Computed values

gaseous methylaluminium (AlMe), C atom (bonded to 3 H and Al), in the isolated-molecule limit | r²SCAN+rVV10 | bond length d(C-H): 1.10 Å | bond length d(C-Al): 1.98 Å
a-SiO$_2$ with a surface OH coverage of 4.1 per nm², Mo(CO)6 adsorbed on a full inhibitor layer of butanoic acid (bound by nPrCOOH + OH* → C4H7O2* + H2O; 3.4 per nm²), A = 1.45 nm², P = 10 Pa | transition-state theory on optB88-vdW//r²SCAN+rVV10 (remark: not checked against measurements; one patch of a glass that a learned potential made; the slab has a lower form; with estimated vibrations) | lg θ$_{eq}$ for molecular adsorption at 250 °C, with no reactions considered: -6.2
dissociation of gaseous GaCl(NH$_3$) into GaCl and NH$_3$ | CCSD(T)//ωB97X-D3(BJ) (remark: not checked against measurements) | dissociation energy at 0 K: 0.36 eV
gaseous Ge(NH2)⁻, triplet, anion of: amidogermanium | PBE0-D3(BJ)//ωB97X-D3(BJ) (remark: the singlet is spin-contaminated, so the true gap is probably about twice this) | electronic energy of the singlet state with respect to the triplet state: 0.18 eV
splitting of adsorbed CH$_3$N into adsorbed CH$_2$N and one hydrogen adatom on the silicon-terminated (210) face of TiSi (axis lengths b < c < a) | RPBE//rev-vdW-DF2 | energy barrier for the surface reaction from the adsorbed initial state: 0.91 eV
wurtzite AlN with Zn on 12.5% of the cation sites and Si on 12.5% of the cation sites, stress-free, one quasi-random Al36Zn6Si6N48 cell, single domain | HSE06 hybrid DFT (remark: not checked against measurements) | elastic stiffness C$_{11}$: 388 GPa | elastic stiffness C$_{12}$: 137 GPa | elastic stiffness C$_{13}$: 108 GPa | elastic stiffness C$_{33}$: 378 GPa | elastic stiffness C$_{44}$: 113 GPa
MoI adsorbed on Mo(110) with an O precoverage of 6.2 nm⁻², in-plane cell area 1.12 nm² | rev-vdW-DF2 | net Bader charge of the adsorbate: -0.17 e | work function shift upon adsorption: -0.49 eV | highest harmonic vibrational frequency of the adsorbate: 228 cm^-1
amorphous InGaZnO4, O atom (bonded to 2 In and 1 Zn; 3.86 Å from the defect) at an O vacancy holding one H (charge -1; as H on metal; the missing O was bonded to 2 Ga and 1 Zn; nearest metals Zn at 1.6 Å, Ga at 1.8 Å, Ga at 1.9 Å, Zn at 3.2 Å and In at 3.3 Å) | HSE06 on r²SCAN geometries (remark: such values missed their lab check; a learned potential made the glass; it may ionize in a larger cell; metals trap two of the electrons, and in HSE06 such forms are almost never as stable as charge +1) | C_Q (e²qQ/h) of ¹⁷O: 4.20 MHz
alpha-Al$_2$O$_3$ in R$\bar{3}$c, interstitial ruthenium atom, spin state with total moment 1 μB for defect charge -1 and 0 μB for defect charge -2 | DD-r²SCAN (remark: one charge is never the lowest (negative U); such values missed their lab check) | lattice relaxation energy in charge state -1, starting from the relaxed structure of charge state -2: 1.81 eV | HR factor, q = -1, starting at the q = -2 geometry: 53 | effective vibrational quantum ħΩ at charge -1 along the generalized coordinate Q between charge states -1 and -2: 28 meV | lattice relaxation energy in charge state -2, starting from the relaxed structure of charge state -1: 1.92 eV | HR factor, q = -2, starting at the q = -1 geometry: 45 | effective vibrational quantum ħΩ at charge -2 along the generalized coordinate Q between charge states -1 and -2: 37 meV
zinc-blende SiC, substitutional hafnium on the carbon site, charge state 0, optimized geometry with off-center Hf, similar to an interstitial-vacancy complex | r2SCAN meta-GGA | on-site spring constant k$_{min}$ of hafnium in the most compliant direction: 13.2 eV/Å² | on-site force constant of Hf along the intermediate principal axis: 35.5 eV/Å² | largest eigenvalue of the on-site force-constant matrix of Hf: 35.5 eV/Å²
surface-hydroxylated m-HfO$_2$($\bar{1}$11) (2.3 OH_t and 2.3 OH_br per nm²), surface O atom (bonded to 3 Hf, and to Hf of the adsorbate; 1.1 Å below the adsorbate-free surface's top heavy atom) beside intact adsorbed HfCl4, adsorbate coverage of 0.76 per nm² | r²SCAN+rVV10 (remark: partly dissociated, with a bond stretched by over 18%; at best metastable, as a reacted form is lower; a bond of the surface opens) | shortest O–Hf bond length: 2.25 Å | largest bonded O–Hf distance: 2.30 Å | O(surface)-Hf(adsorbate) bond distance: 2.21 Å
isolated neutral As–Br diatomic system, energy: CM frame, scattering: classical, potential: repulsive part, state: lowest found | scalar-relativistic ωB97M-V (remark: not checked against measurements) | σ$_{MT}$(E = 100 eV): 4.24 Å² | σ$_{MT}$(E = 300 eV): 2.58 Å² | σ$_{MT}$(E = 1000 eV): 1.41 Å² | σ$_{MT}$(E = 3000 eV): 0.737 Å²
breakdown of CH$_3$N(C)CH$_3$ already adsorbed on Al/Ni-terminated NiAl(110) into N(CH$_3$)$_2$* and adsorbed C | optB88-vdW//rev-vdW-DF2 (remark: the same calculation in rev-vdW-DF2 missed its lab check) | energy barrier for the surface reaction from the adsorbed initial state: 0.82 eV
a Si vacancy near the interface of SiO2 on Si0.75Ge0.25(001) strained to Si, 2.0 Å into the Si0.75Ge0.25 from interface 2, at a site bonded to 4 Si, Fermi level at the VBM of Si0.75Ge0.25, against Si | HSE06 hybrid DFT (remark: one site in one model; the defect moves or rebonds away from this site; includes a wider rearrangement of the stack; not converged with the cell's size; not checked against measurements) | defect formation energy in charge state 0: 2.28 eV | defect formation energy in charge state -1: 3.57 eV | defect formation energy in charge state -2: 4.72 eV
Ta(CH$_3$)$_3$Cl$_2$* + Al* -> Ta(CH$_3$)$_3$Cl* + AlCl* step on the Al-terminated Al$_3$Ta(110) slab | harmonic transition-state theory on r²SCAN+rVV10//rev-vdW-DF2 (remark: the same calculation in rev-vdW-DF2 missed its lab check on barriers; the path may rise further; only an estimate, as no saddle converged) | log10 of the backward rate constant in site⁻¹ s⁻¹ at 300 °C and unit coverages: -2.1
Ga-Zn-O in the amorphous phase (Ga:Zn at. ratio 1:5), O atom (bonded to 1 Ga and 2 Zn; to 1 Ga and 3 Zn without the defect; 2.64 Å from the defect) at an O vacancy (charge +2; the missing O was bonded to 1 Ga and 3 Zn; nearest metals Zn at 2.3 Å, Zn at 2.4 Å, Ga at 2.7 Å, Zn at 2.7 Å and Zn at 3.2 Å) | HSE06 on r²SCAN geometries (remark: such values missed their lab check; a learned potential made the glass) | C_Q (e²qQ/h) of ¹⁷O: 5.43 MHz
gaseous PH2(NH2), name: aminophosphine | binary-encounter-Bethe (BEB) theory on Hartree-Fock orbitals with an ωB97M-V threshold (remark: not checked against measurements) | electron-impact ionisation rate coefficient for Maxwellian electrons at kT = 2 eV: 2.3e-16 m³/s | electron-impact ionisation rate coefficient for Maxwellian electrons at kT = 3 eV: 1.8e-15 m³/s | electron-impact ionisation rate coefficient for Maxwellian electrons at kT = 5 eV: 1.1e-14 m³/s | electron-impact ionisation rate coefficient for Maxwellian electrons at kT = 10 eV: 5.1e-14 m³/s
the gas-phase dissociative electron attachment e⁻ + IrCp(CO)(CNMe) → Ir(CO)(CNMe)⁻ + Cp, CNMe: methyl isocyanide | PBE0-D3(BJ)//ωB97X-D3(BJ) (remark: not checked against measurements) | thermochemical threshold at 0 K: 2.39 eV
HBr/anatase-TiO$_2$(101) (coverage 1.7 nm⁻², clean starting surface), surface area of 1.16 nm² per cell | r²SCAN+rVV10 (remark: from a provisional projection) | mean ICOHP for H-O pairs where the added H binds to 1 O: -9.14 eV | mean ICOBI per H–O bond, added H with 1 O neighbours: 0.75
ZnS in F$\bar{4}$3m, antiphase boundary on (110), after in-plane rigid-body translation from the ideal structure, 3% compressive strain normal to the plane, including work against the constant stress | LDA on r²SCAN geometries (remark: not checked against measurements) | planar fault energy: 2429 mJ/m²
bare Ir(111) slab, C atom (bonded to 3 H and Si; one of 2 alike) of intact adsorbed SiMe2(NMe2)2, adsorbate coverage of 0.98 per nm² | RPBE ΔSCF on r²SCAN+rVV10 geometries (remark: its lab check passed, but had no case like this; the hole is probably overscreened in this small cell) | Fermi-referenced C 1s XPS binding energy calibrated to a single measured peak: 284.38 eV
Ru2Si in Pnma, jump of one host Ru atom into a neighboring Ru vacancy, 2.73 Å jump with fractional vector 0.15, 0, -0.35, from the 4c Ru site whose nearest neighbor is Si at 2.45 Å to the 4c Ru site whose nearest neighbor is Si at 2.44 Å | r2SCAN meta-GGA (remark: not checked against measurements) | activation barrier for the jump: 2.17 eV | reverse migration barrier: 1.98 eV
gas-phase reaction Sb(NHtBu)3 → Sb(NH2)(NHtBu)2 + Me2C=CH2 | ωB97M-V//PBE0-D3(BJ) (remark: not checked against measurements) | 298 K reaction enthalpy: 62.4 kJ/mol | ΔG (298 K, 1 bar): 5 kJ/mol | ΔG (500 K, 1 bar): -37 kJ/mol | ΔG (700 K, 1 bar): -78 kJ/mol
N dangling bond (backed by two Si) near the interface of Si$_3$N$_4$ on the polar faces of GaN, 2.4 Å into the amorphous Si3N4 from interface 2, the N face, (000-1), of GaN against Si3N4, total charge 0, reaction: N• + H2 → N-H + H | RPBE (remark: one path at one site in one model; the released atom ends up bonded, not free; not checked against measurements) | energy barrier from the initial state to the transition state: 0.85 eV